1. InGaP2 in P3m1: DFT-r2SCAN harmonic mean of the directional hole effective masses 0.207 m_e
2. 4H-zinc(II) sulfide in P6₃mc: PW91 harmonic mean of the directional hole effective masses 0.399 m_e [measured: ZnS (phase not stated): hole mass = 0.57 m_e (average weighted mass)]
3. Ge₃Si₂Sn in Cc, -0.75% biaxial strain in the (001) plane: r²SCAN+rVV10 harmonic mean of the directional hole effective masses 0.127 m_e
4. tin(IV) oxide (SnO₂) in Fddd: DFT-PBEsol (remark: doubtful) harmonic mean of the directional hole effective masses 3.912 m_e
5. O₄SiSn in P2₁: DFT-r2SCAN (remark: doubtful) harmonic mean of the directional hole effective masses 5.284 m_e
6. SnSiC2 in P3m1: DFT-PBE harmonic mean of the directional hole effective masses 0.457 m_e
7. Hf₃Se₈Zr in I4̄2m: DFT-PBEsol harmonic mean of the directional hole effective masses 0.265 m_e
8. MgLa2GeO6 in P4/mmm: DFT-PBEsol (remark: doubtful) harmonic mean of the directional hole effective masses 1.038 m_e